First-principles data

RbSnCl2I in P-1, (110) surface, 18.4 Å film / r²SCAN / computed smallest direct gap 3.058 eV
Ag₃SF₂ in Immm, #71, (010) facet, 7.3 Å film / HSE / density of states within about 0.2 eV of the Fermi level 0.204 states/eV per atom